Computed values

Crystal & Symmetry & Case & Method & Remark & Result & experiment \\
\hline
bismuth sulphate & C2/c & - & HSE & - & computed smallest direct gap 6.05 eV; computed band gap in the presence of spin-orbit coupling 4.83 eV; density 4.58 g/cm^3; formation energy ΔEcp relative to the most competing phases -43 meV atom⁻¹ & Bi2(SO4)3 (phase not stated): density = 5.08 g/cm³ \\
SrGe(BO3)2 & R-3 & - & AMSET (on r2SCAN's bands) & - & electron mobility in the photodiode 7.5 cm² V⁻¹ s⁻¹; μp in the photodiode 1.2 cm² V⁻¹ s⁻¹ & - \\
Gd2W4O15 & P21/c & - & r2SCAN+U & - & shear modulus of elasticity 28 GPa; modulus of elasticity 71 GPa & - \\
Al2AsP & I-42d & - & r2SCAN+rVV10 & - & incompressibility 85 GPa & - \\
rock-salt titanium(IV) carbide & Fm-3m & - & r2SCAN, from the Fermi surface & - & mean intraband plasma frequency 3.83 eV & - \\
MgCdGe2P4 & I-4 & - & full matrix elements in PBEsol, on HSE06's bands & - & hole mobility calculated with full matrix elements 290 cm² V⁻¹ s⁻¹ & - \\
Li2CuIn(110) slab & F-43m & - & r²SCAN & - & surface energy γ 0.87 J m-2 & - \\
Rb2Cu9CdV6O26 & Pm & - & r2SCAN+U & without scattering by spins & κL along a at 300 K (BTE, r2SCAN+U) 1.29 W/(m K); r2SCAN+U phonon thermal conductivity in the b direction at 300 K from the Boltzmann transport equation 1.18 W/(m K); lattice thermal conductivity along the c axis at 300 K (BTE, r2SCAN+U) 0.67 W/(m K); largest eigenvalue of κ_lat (r2SCAN+U, phonon BTE, T = 300 K) 1.29 W/(m K); directionally averaged isotopically pure lattice thermal conductivity κ_lat at 300 K from the Boltzmann transport equation with r²SCAN+U 1.05 W/(m K) & - \\
V8O & P42/mnm & - & r2SCAN+rVV10 & - & density 6.35 g/cm^3; formation energy ΔEcp relative to the most competing phases -33 meV atom⁻¹; cohesive energy (E_coh) 5.26 eV atom⁻¹; N(EF) 0.80 per eV per atom & - \\
In2GaP3 & I-4m2 & (100) surface & r²SCAN & - & surface energy γ 0.75 J m-2 & - \\
Pd2AgGa & P4/mmm & - & anisotropic Eliashberg theory in r2SCAN & - & Tc (anisotropic Eliashberg, r2SCAN) 0.0 K & - \\
HfGe2 & Cmcm & - & the bands' velocities (r2SCAN, with PBEsol's spin-orbit correction) & - & intraband plasma energy at the r2SCAN level 3.58 eV & - \\
Ra4Zr3TiO12 & P4/mmm & - & HSE & - & E_f -3.26 eV atom⁻¹ & - \\
RbCaBrCl2 & P4mm & - & r2SCAN+rVV10 & - & density 2.84 g/cm^3; formation energy ΔEcp relative to the most competing phases 28 meV atom⁻¹; cohesive energy (E_coh) 3.91 eV atom⁻¹ & - \\
Rb2CrO3 & C2/c & - & HSE & - & phonon MFP at 50% of cumulative κL at 300 K from the HSE06 Boltzmann transport equation 1.6 nm; Γ_4ph/Γ_total of heat-carrying modes (300 K, BTE, HSE06) 22.2 % & - \\
Ca4Sb2O9 & P-3c1 & - & r²SCAN & - & κL along the highest-κ direction at 300 K (r2SCAN, BTE) 5.64 W/(m K) & - \\
lanthanum lutetium oxide & Pnma & - & r²SCAN & - & E_f -3.78 eV atom⁻¹ & - \\
Sm4IrTl & F-43m & - & r²SCAN & - & coherence length ξ of the defect-free superconductor calculated with the r2SCAN functional 192 nm; clean-limit London penetration depth (r2SCAN) 144 nm; electron–phonon coupling constant times mean square phonon energy in r2SCAN 51 meV²; logarithmic average phonon frequency ω_log in r2SCAN 8.0 meV & - \\
LiSrTa2O6F(101) slab & Imma & - & r²SCAN & may be polar & surface energy γ 1.26 J m-2 & - \\
Ca2Au7Al3 & P2/m & - & r²SCAN & - & atomic volume 19.5 Å³/atom & - \\
GaIrO4 & Cmmm & - & r²SCAN & - & maximum local magnetic moment 0.70 μB; saturation magnetic polarisation Js 0.00 T; absolute spin polarisation at the Fermi level 0.00 %; FM stabilisation energy against the most favourable competing order -68.4 meV per magnetic atom & - \\
RaSrZr2O6 & P4/mmm & - & r2SCANh & - & computed E_gap 4.66 eV & - \\
CdZn2O3 & Cc & - & AMSET without the carriers' screening of phonons (r2SCAN's bands fitted to HSE06's, with spin-orbit coupling) & - & POP share of the total electron scattering rate at 600 K (pure crystal) 86 %; n-type power factor anisotropy at 600 K (AMSET, best-axis peak over worst-axis value at the same doping) 1.0; maximum n-type power factor along the best axis at 600 K (AMSET) 3.4 μW/(cm K²); n-type electrical conductivity from AMSET at a carrier density of 10¹⁹ cm⁻³ and T = 600 K 87 S/cm; AMSET-calculated mobility at 600 K for an electron concentration of 10¹⁹ cm⁻³ 54 cm² V⁻¹ s⁻¹ & - \\
Tilden's reagent & P21/c & - & rev-vdW-DF2 & - & computed E_gap 1.59 eV & - \\